Calculated properties

Within DFT-PBEsol, BaCuAgSnGe [C2] (on the lattice of BaAuAgSnGe) is found to have a near-Fermi-level density of states (DOS, window half-width ≈ 0.2 eV) of 0.389 states/eV per atom.
Within DFT-r2SCAN, Rb5AgSOTe [P4mm] is found to have a volumetric mass density of 3.240 g/cm3, a mean nearest-neighbour distance of 2.770 Å, an a of 5.915 Å, a unit cell dimension c of 10.41 Å and a mean first-shell distance at the Ag site of 2.019 Å.
Within PBEsol+SOC, CoPd3Ni4 [P4/mmm] is found to have a calculated energy gap of 0.00 eV.
Si4C3Ge [P-43m] (-1.5% biaxial strain in the (001) plane) was studied in DFT-PBEsol, where its mean atomic volume equals 12.4 A^3/atom.
Within DFT-PBEsol, Cs2B2ZrO6 [R-3m] (remark: doubtful: it relaxed to a cell whose proportions differ from the given one's by over 8%) is found to have a ΔHf of -2.67 eV/atom.
Within rev-vdW-DF2, CsHSe [I4mm] is found to have a ΔHf of -0.70 eV/atom. Experimentally, CsHSe (Pm-3m) has a formation enthalpy of -36.7 kcal/mol, or -0.53 eV/atom (298 K).
HgCdZn2Se4 [Pmm2] was studied in DFT (LDA), where its modulus of rigidity (Hill average) equals 21.52 GPa, its isotropic Young's modulus in the Voigt–Reuss–Hill (VRH) scheme equals 58.01 GPa, its Poisson's ratio (Voigt–Reuss–Hill average) equals 0.348, its longitudinal wave velocity of the polycrystalline aggregate equals 3.798 km s⁻¹, its vt (polycrystal) equals 1.835 km s⁻¹ and its Debye characteristic temperature from elastic data equals 210.9 K.
SrH2PbO2BrCl [Cm] (+3% uniaxial strain along [100], other dimensions held) was studied in DFT-r2SCAN (remark: without LO-TO splitting), where its highest phonon wavenumber at q = 0 (without LO–TO splitting) equals 3762 1/cm.